PBEsol0 run on Rb2FeI4 in P2_1, neutral missing Rb atom (v_Rb) (7-fold site), 28-site supercell (remark: doubtful) finished: calculated largest energy gap near the Fermi level = 1.917 eV, calculated energy of the lowest unoccupied state relative to the highest occupied state = 1.917 eV
r²SCAN+D3(BJ) run on HgSe in Pnma finished: effective mass of electrons = 0.28 m₀ [measured: HgSe (F-43m): electron mass = 0.03 m_e (density-of-states)]
SCAN+rVV10 run on HfSn3S5Se3 in Pm, sheet, 2 layers (remark: doubtful) finished: IP = 6.30 eV
DFT-HSE06 run on (001) Mn2Pt6Ni surface in Fmmm, t_film = 17.4 Å (remark: not the ground state) finished: calculated Eg = 0.00 eV
DFT-HSE06 run on Co3Ga2Al in P4/mmm, neutral N interstitial (N_i), 24-site supercell finished: cell spin magnetic moment = 8.703 μ_B, maximum local spin moment = 1.230 μ_B
DFT-HSE06 run on (001) beta-CsBiS2 surface, t_film = 7.2 Å finished: γ_surf = 0.17 J/m^2
DFT-PBEsol run on Zn3MoN4 in Pmn2_1, substitutional O on the N site (O_N) (site 2 of 3), site fraction 1/16 finished: cell spin magnetic moment = 0.914 μ_B, maximum local spin moment = 0.302 μ_B
DFT-HSE06 run on (111) Cu3Au-type MnPd3 surface, t_film = 6.7 Å (remark: doubtful: it includes the strain energy of another functional's geometry) finished: γ_surf = 1.33 J/m^2
DFT-PBEsol run on C14 TaCo2 finished: D(E) averaged from about 0.4 eV below to about 0.4 eV above EF = 1.413 states/eV per atom, maximum local spin moment = 0.000 μ_B
LDA+SOC run on RhTeBr in P3m1, two-dimensional (2D) nanosheet, N = 4 layers (remark: doubtful) finished: E_vac − EF = 4.22 eV
MACE-MPA-0 (machine-learned potential) run on Hf2Ta2V3C7 in R3m finished: elastic modulus C44 = 219.4 GPa, ν_VRH = 0.241
DFT-r2SCAN run on Fe2Co in I4/mmm, neutral missing Co atom (v_Co), 27-site supercell finished: average outward movement of the atoms coordinating the defect site = -0.076 Å, maximum displacement of a host atom from its unrelaxed position = 0.076 Å
SevenNet-l3i5 (machine-learned potential) run on HfAu4Ga in Cmmm finished: ΔHf = -0.35 eV/atom
r²SCAN+D3(BJ) run on (010) Sc4CP2 surface in Pbam, t_film = 10.3 Å finished: E_vac − EF = 2.77 eV
DFT (LDA) run on RbTlS in C2/m, (110) surface, 8.4 Å film finished: calculated minimum direct energy gap = 1.284 eV
DFT-r2SCAN run on YAl3C3 in P6_3/mmc, substitutional Cd on the Al site (Cd_Al) (3-fold site), site fraction 1/24 (remark: doubtful) finished: ΔE_sub = 4.33 eV